Simulation summary

When ClPZr (No. 156) is calculated with PBE+D3(BJ), the softest optical mode frequency at q = 0 (negative if unstable) is 132.8 cm⁻¹, the mean electronic dielectric constant ε_∞ is 9.933 and the isotropically averaged refractive index n(λ → ∞) is 3.152.

When NaGdSSe (R3m) (-3% biaxial strain in the (0001) plane) is calculated with DFT (PBEsol), the net spin moment is 1.75 μ_B/atom.

We ran DFT (PBE) on Co₃Fe (No. 221) and found that its mean density of states in a window of roughly ±0.2 eV centred on E_F is 1.027 states/eV per atom, its Fermi-surface average of v_F is 3.386 10⁵ m/s, its spin polarisation near the Fermi level is -65.19 %, its Voigt–Reuss–Hill shear modulus is 86.32 GPa, its polycrystalline Young's modulus (Hill) is 226.7 GPa and its c11 is 265.0 GPa.

When InGa3Se2S2 (P3m1) (+3% uniaxial strain along [1-100], other dimensions held) is calculated with r2SCAN+D4, the energy difference ΔE with respect to the unstrained lattice is 6.499 meV per atom and the stress along the uniaxial loading direction (positive for tension) is 2.775 GPa.

When Al₄As₃Sb (No. 215) (uniaxial strain ε = +3% along [001]) is calculated with GFN1-xTB (tight binding), the volume is 22.8 Å3/atom.

When Ni4GeSi3 (Pm) (at 16 GPa) is calculated with PET-OMat-S (machine-learned potential) (remark: doubtful: it relaxed to a cell whose proportions differ from the given one's by over 8%), the volume is 11.5 Å3/atom.

When AsNb₂P (No. 44) is calculated with PET-MAD-S 1.6 (machine-learned potential), the volume is 16.8 Å3/atom.

When Mo₃Ni (No. 10) (lattice parameters set to WMo₃ values) is calculated with AM05, the calculated bandgap energy is 0.00 eV.